DFT results

Crystal; Symmetry; System; Functional; Result
trigonal MoRbTeO6; P312, no. 149; +1% uniaxial strain along [0001], other dimensions held; WC; DOS near E_F (about ±0.2 eV) 0.209 states/eV per atom
rhombohedral Nb; R-3m, no. 166; -; hybrid DFT (HSE06); "DOS near E_F (about ±0.2 eV) 1.129 states/eV per atom; mean magnitude of the group velocity on the Fermi surface 6.971 10⁵ m/s"
hexagonal Ni6Ge2Si; P-62m, no. 189; -; hybrid DFT (HSE06); DOS near E_F (about ±0.2 eV) 0.235 states/eV per atom
trigonal Ta2WS5Te; P3m1, no. 156; -; vdW-DF3-opt2; DOS near E_F (about ±0.2 eV) 0.826 states/eV per atom